Calculated properties

P_Rh defect 4.3 Å beneath the Al/Rh-terminated (110) surface of RhAl by rev-vdW-DF2 (remark: this method missed its lab check on pure metals) => energy change on replacing one rhodium atom with phosphorus drawn from gaseous PH3 less 3/2 H2, the removed atom going to solid rhodium 3.15 eV
adsorbed Ru(C2H4)F4 on Al-terminated RuAl(100) by r2SCAN+rVV10//rev-vdW-DF2 (remark: the same calculation in rev-vdW-DF2 missed its lab check) => E_form using solid Ru and CH4, HF and H2 gases as references -3.67 eV